DFT-HSE06 run on o-HfO2 (space group #29), silicon-scandium pair (SiHf–ScHf), charge -2, spin 1/2, about C1 symmetry, nucleus: O with 3 Hf at 2.08 to 2.14 Å, 2.65 Å from the atom with the most spin (remark: the electron may be partly the host's own) finished: ¹⁷O A-tensor eigenvalue of smallest magnitude = -41.1 MHz, ¹⁷O A-tensor eigenvalue of intermediate magnitude = -41.2 MHz, oxygen-17 hyperfine interaction tensor eigenvalue farthest from zero = -55.1 MHz, core-polarization contribution to the ¹⁷O isotropic hyperfine coupling constant = 2.92 MHz